r²SCAN run on ZnMoO4 in I-4 finished: net magnetic moment μ = 0.00 μB/atom
r²SCAN run on Y2Rh in I4/mcm finished: net magnetic moment μ = 0.14 μB/atom
r²SCAN run on Eu2O2(CO3) in Cmcm finished: net magnetic moment μ = 1.50 μB/atom
rev-vdW-DF2 run on LiSn2As2 in R-3m finished: net magnetic moment μ = 0.00 μB/atom
r²SCAN+U run on Ni3MnCl8 in R-3m (remark: the magnetic order is undecided) finished: net magnetic moment μ = 0.00 μB/atom
r²SCAN+U run on LiFe2O2(BO3) in P2/m finished: net magnetic moment μ = 0.00 μB/atom
r²SCAN run on Cs2TlF5 in C2/m finished: net magnetic moment μ = 0.00 μB/atom
LDA run on Lu3FeIr5 in Imma finished: net magnetic moment μ = 0.00 μB/atom
r²SCAN run on K2Mn2MoN4 in P4_2/nnm finished: net magnetic moment μ = 0.00 μB/atom
PBE run on CsFe2O3Cl in P6322 finished: net magnetic moment μ = 0.00 μB/atom
r²SCAN+rVV10 run on NaCdAs in P6_3/mmc finished: net magnetic moment μ = 0.00 μB/atom
PBE run on Ge3Te2Se in P3m1 finished: net magnetic moment μ = 0.00 μB/atom